First-principles data

vdW-DF-C09 predicts that V2CN (P4/mmm) has a density of electronic states g(E) within roughly 0.2 eV on either side of the Fermi level of 0.640 states/eV per atom and an average Fermi velocity of 4.633 10⁵ m/s.

DFT (PBE) gives rutile CrO2 (P42/mnm) a density of electronic states g(E) within roughly 0.2 eV on either side of the Fermi level of 0.237 states/eV per atom, a spin polarization near E_F of 100 % and a maximum local spin moment of 1.887 μ_B.

optB88-vdW gives Pt3CoGeSi3 (Pm) (at 16 GPa) a density of electronic states g(E) within roughly 0.2 eV on either side of the Fermi level of 0.269 states/eV per atom.

rev-vdW-DF2 predicts that IrPtP2F2 (P3m1) (at 1.5 gigapascals) has a density of electronic states g(E) within roughly 0.2 eV on either side of the Fermi level of 0.545 states/eV per atom.